Computed values

r²SCAN gives CoPtNi2Si4 in Pm (+2% biaxial strain in the (001) plane) a lattice constant a of 5.290 Å, a lattice constant b of 3.451 Å, a lattice constant c of 5.636 Å, a density of 7.807 g/cm³, a mean distance to the nearest neighbour of 2.293 Å and a shortest distance from Si to its first shell of neighbours of 2.230 Å.
PBEsol gives CdSnSb2 in R3m (-1.5% biaxial strain in the (0001) plane) a calculated band gap of 0.0 eV.
rigid-ion Morse (force field) gives Zn2SnSiO6 in R3 (remark: without LO-TO splitting) a highest zone-center phonon frequency of 860 cm-1.
LAK gives LiLu4InS8 in F-43m a hole mass (harmonic mean over directions) of 0.621 m_e.
HSE06@PBE predicts that ordered Hg0.125Zn0.875Se0.125Te0.875 in Pm (+2% uniaxial strain along [001]) has a calculated band gap of 1.2 eV.
MACE-MPA-0 (machine-learned potential) gives Pb3N2P2 in Pm (remark: doubtful: it relaxed to a cell whose proportions differ from the given one's by over 8%) a lowest optical phonon at the zone centre (negative if imaginary) of -113.7 cm⁻¹.
PBE gives HfVMn in Imma a density of states within about 0.2 eV of the Fermi level of 0.664 states/eV per atom.
PBEsol predicts that a sheet of AlSe (remark: doubtful) has a mean electron effective mass of 0.50 m_e.